NaGeIO6 (P312); r2SCAN; magnetic moment per atom: 0.00 μB per atom
ScZrTcRu (F-43m); r2SCAN (remark: the magnetic order is undecided); magnetic moment per atom: 0.07 μB per atom
hexagonal Li3Sb (P63/mmc); r2SCAN; magnetic moment per atom: 0.00 μB per atom
ZnCa4O5 (C2/m); HSE06; magnetic moment per atom: 0.00 μB per atom
SbAs3Te6 (P21/m); r2SCAN+D4; magnetic moment per atom: 0.00 μB per atom
Mg2AsN3 (Cmc21); r2SCAN+rVV10; magnetic moment per atom: 0.00 μB per atom
C15 Ir2La; r2SCAN; magnetic moment per atom: 0.00 μB per atom
Au2CuCsS2 (C2/m); r2SCAN+rVV10; magnetic moment per atom: 0.00 μB per atom
In5AgS8 (R-3m); r2SCAN+rVV10; magnetic moment per atom: 0.00 μB per atom
HoPrTe2 (R3m); r2SCAN+rVV10 (remark: 4f moments left out); magnetic moment per atom: 0.00 μB per atom
Ti2ON (R-3m); r2SCAN; magnetic moment per atom: 0.00 μB per atom
TiLi4O4 (Cmcm); HSE06; magnetic moment per atom: 0.00 μB per atom
TaRhP (Pnma); r2SCAN; magnetic moment per atom: 0.00 μB per atom
ThGeS (I4/mmm); r2SCAN; magnetic moment per atom: 0.00 μB per atom
Sn2Co (I4/mcm); r2SCAN+rVV10; magnetic moment per atom: 0.00 μB per atom
La2OSeF2 (R-3m); r2SCAN; magnetic moment per atom: 0.00 μB per atom
Mg2CdO3 (Immm); HSE06; magnetic moment per atom: 0.00 μB per atom
cuprite (Cu2O); r2SCAN+rVV10; magnetic moment per atom: 0.00 μB per atom
ScSe (P63/mmc); r2SCAN; magnetic moment per atom: 0.00 μB per atom
AgRbO (I4/mmm); r2SCAN; magnetic moment per atom: 0.00 μB per atom
AlMn2 (I4/mmm); r2SCAN+rVV10; magnetic moment per atom: 0.00 μB per atom
CaTi5O11 (Pnma); HSE06; magnetic moment per atom: 0.00 μB per atom
Pd7B3 (P63mc); r2SCAN; magnetic moment per atom: 0.00 μB per atom
Pd2MgSi (Fm-3m); r2SCAN; magnetic moment per atom: 0.00 μB per atom
Ir4La2LiGe3 (P-4m2); r2SCAN; magnetic moment per atom: 0.00 μB per atom
C15 Rh2Sr; r2SCAN+rVV10; magnetic moment per atom: 0.17 μB per atom
ZnNd4Te3 (Cmmm); r2SCAN+rVV10 (remark: 4f moments left out); magnetic moment per atom: 0.00 μB per atom
CoLaSb2 (P4/nmm); r2SCAN; magnetic moment per atom: 0.00 μB per atom
AlCoLiF6 (P42nm); r2SCAN+U (remark: the magnetic order is undecided); magnetic moment per atom: 0.00 μB per atom
Co2BaSi2O7 (C2/c); r2SCAN+U; magnetic moment per atom: 0.00 μB per atom
PdFeNi2O6 (R3); r2SCAN+U (remark: the magnetic order is undecided); magnetic moment per atom: 0.20 μB per atom
InO (I4/mmm); r2SCANh; magnetic moment per atom: 0.00 μB per atom